Computed values

Q: What does PBEsol give for K-doped Σ9 (221)[1-10] symmetric tilt grain boundary of fcc Au (one solute atom per 0.77 nm²) (remark: the same calculation in r2SCAN missed its lab check)?
A: The E_seg,min (from a bulk Au substitutional site, negative if bound) is -0.95 eV.